Simulation summary

Task: estimate the PBEsol+DMFT result for RhPd3 (100) [No. 139] (film thickness 5.8 Å).
Answer: maximum dynamically screened moment of a d shell in the paramagnetic state 0.533 μ_B, largest instantaneous d-shell magnetic moment 1.356 μ_B and QP mass enhancement 1.438

Task: estimate the PBEsol+DMFT result for Mn3AgN [P-4m2].
Answer: maximum dynamically screened moment of a d shell in the paramagnetic state 3.548 μ_B and largest instantaneous d-shell magnetic moment 3.707 μ_B

Q: What does PBEsol+DMFT give for Sc3TiN4 [Cmmm]?
A: The maximum dynamically screened moment of a d shell in the paramagnetic state is 0.074 μ_B and the largest instantaneous d-shell magnetic moment is 1.349 μ_B.

Task: estimate the PBEsol+DMFT result for MnRuFeGa [R3m].
Answer: maximum dynamically screened moment of a d shell in the paramagnetic state 2.685 μ_B and largest instantaneous d-shell magnetic moment 3.047 μ_B

Task: estimate the PBEsol+DMFT result for Sc3Co2In4 [No. 174].
Answer: maximum dynamically screened moment of a d shell in the paramagnetic state 0.482 μ_B and largest instantaneous d-shell magnetic moment 1.444 μ_B

Q: What does PBEsol+DMFT give for a neutral Si(B) center in YFe2BSi [No. 107] (simulation box of 25 atoms)?
A: The maximum dynamically screened moment of a d shell in the paramagnetic state is 1.293 μ_B and the largest instantaneous d-shell magnetic moment is 2.091 μ_B.

Task: estimate the PBEsol+DMFT result for a Ru(Ga) center in InGaS3 [No. 169] (1 of 6 replaced).
Answer: maximum dynamically screened moment of a d shell in the paramagnetic state 0.384 μ_B and largest instantaneous d-shell magnetic moment 1.402 μ_B

Q: What does PBEsol+DMFT give for CoPdAs6 (100) [No. 12] (film thickness 8.4 Å)?
A: The maximum dynamically screened moment of a d shell in the paramagnetic state is 0.041 μ_B, the largest instantaneous d-shell magnetic moment is 1.343 μ_B and the QP mass enhancement is 1.052.

Q: What does PBEsol+DMFT give for Ru substituting for Fe in MnFe2Al [I4/mmm] (1 in 16)?
A: The maximum dynamically screened moment of a d shell in the paramagnetic state is 2.374 μ_B and the largest instantaneous d-shell magnetic moment is 2.822 μ_B.

Task: estimate the PBEsol+DMFT result for a H(O) center (6-fold site) in BaNb4O6 [No. 123] (1 of 24 replaced).
Answer: maximum dynamically screened moment of a d shell in the paramagnetic state 0.150 μ_B and largest instantaneous d-shell magnetic moment 1.586 μ_B

Task: estimate the PBEsol+DMFT result for Ta6RhSb [No. 115].
Answer: maximum dynamically screened moment of a d shell in the paramagnetic state 0.043 μ_B, largest instantaneous d-shell magnetic moment 1.303 μ_B and QP mass enhancement 1.011

Task: estimate the PBEsol+DMFT result for a Mn(Si) center in chalcopyrite cadmium silicon arsenide (25% Mn substitution).
Answer: maximum dynamically screened moment of a d shell in the paramagnetic state 3.932 μ_B and largest instantaneous d-shell magnetic moment 4.097 μ_B

Task: estimate the PBEsol+DMFT result for a neutral Mn vacancy (next to 8 Mn) in Mn11Si5 [Pm-3m] (32-atom cell).
Answer: maximum dynamically screened moment of a d shell in the paramagnetic state 2.333 μ_B and largest instantaneous d-shell magnetic moment 2.777 μ_B

Q: What does PBEsol+DMFT give for Nb2WReSe8 [No. 25]?
A: The maximum dynamically screened moment of a d shell in the paramagnetic state is 0.244 μ_B and the largest instantaneous d-shell magnetic moment is 1.712 μ_B.

Q: What does PBEsol+DMFT give for TiN3Cl3 [No. 2]?
A: The maximum dynamically screened moment of a d shell in the paramagnetic state is 0.000 μ_B and the largest instantaneous d-shell magnetic moment is 1.302 μ_B.

Task: estimate the PBEsol+DMFT result for an In(Al) center (next to 8 Al and 3 Mn) in γ2-Mn5Al8 [No. 160] (1 of 16 replaced).
Answer: maximum dynamically screened moment of a d shell in the paramagnetic state 2.231 μ_B and largest instantaneous d-shell magnetic moment 2.827 μ_B

Task: estimate the PBEsol+DMFT result for a neutral Ti(Au) center (12-fold site) in Ti4MnAu3 [No. 123] (simulation box of 32 atoms).
Answer: maximum dynamically screened moment of a d shell in the paramagnetic state 0.414 μ_B and largest instantaneous d-shell magnetic moment 1.808 μ_B

Task: estimate the PBEsol+DMFT result for FePt12In3 [P4/mmm].
Answer: maximum dynamically screened moment of a d shell in the paramagnetic state 2.928 μ_B and largest instantaneous d-shell magnetic moment 3.059 μ_B

Q: What does PBEsol+DMFT give for the (100) surface of BaVNiP2 [I-4m2] (5.8 Å film)?
A: The maximum dynamically screened moment of a d shell in the paramagnetic state is 2.028 μ_B and the largest instantaneous d-shell magnetic moment is 2.583 μ_B.

Task: estimate the PBEsol+DMFT result for MnZnCr3AlSe8 [R3m].
Answer: maximum dynamically screened moment of a d shell in the paramagnetic state 4.758 μ_B and largest instantaneous d-shell magnetic moment 4.785 μ_B

Task: estimate the PBEsol+DMFT result for a Li(Nb) center (5-fold site) in gamma-Nb4N3 [No. 139] (1 of 20 replaced).
Answer: maximum dynamically screened moment of a d shell in the paramagnetic state 0.080 μ_B and largest instantaneous d-shell magnetic moment 1.636 μ_B

Q: What does PBEsol+DMFT give for an Ir(Ru) center (site 1 of 2) in Ba4LaRu3O12 [No. 166] (1 of 6 replaced) (remark: not the ground state)?
A: The maximum dynamically screened moment of a d shell in the paramagnetic state is 1.745 μ_B and the largest instantaneous d-shell magnetic moment is 2.214 μ_B.

Task: estimate the PBEsol+DMFT result for CaNi2O5 [Pmmn].
Answer: maximum dynamically screened moment of a d shell in the paramagnetic state 1.017 μ_B and largest instantaneous d-shell magnetic moment 1.408 μ_B

Q: What does PBEsol+DMFT give for trimanganese silicide (001) [No. 59] (film thickness 12.7 Å)?
A: The maximum dynamically screened moment of a d shell in the paramagnetic state is 2.575 μ_B and the largest instantaneous d-shell magnetic moment is 3.008 μ_B.